Crystal; Space group; Case; Functional; Remark; Ionisation energy [eV]
baddeleyite (O2Zr); -; (010)-oriented surface, 10.5 Å thick; PBE; -; 3.62
Cd2SSe(11-20) surface; R-3m; 4.0 Å thick; PBEsol; -; 5.40
orthorhombic perovskite CaMnO3(100) surface; -; 8.0 Å thick; PBE; not the ground state; 5.49
Mg4Se3Te; Cm; (010) surface, 6.5 Å film; HSE06+D3(BJ); -; 6.53
GaIn5Te6; -; isolated sheet; LDA; -; 5.57
TlBiSeTe; R3m; (11-20) surface, 8.7 Å film; HSE06@PBE; -; 4.81
ScGaN2; R-3m; (11-20) surface, 4.6 Å film; LDA; -; 4.10
As2Ga2InSb(11-20) surface; P3m1; 8.6 Å thick; HSE06; -; 5.18
CaCN2; R-3m; (11-20) surface, 9.3 Å film; HSE06@PBE; -; 5.14
wurtzite AlP; P63mc; (10-10) surface, 16.6 Å film; HSE06@PBE; -; 6.13
S3SeW2; P2/m; isolated sheet, 1-layer slab; MS2; doubtful; 5.85
As2Ga3Sb(100) surface; C2; 6.2 Å thick; PW91; -; 4.86
AsIn2P(11-20) surface; R3m; 10.6 Å thick; PBE+D3(BJ); -; 4.94
gamma-InSe; R3m; sheet, 2 layers; PBE+D3; -; 5.62
O6Sr2TiZr(100) surface; I4/m; 11.2 Å thick; PBEsol; -; 6.18
S2SeZn3(11-20) surface; P3m1; 5.8 Å thick; PBE; -; 5.85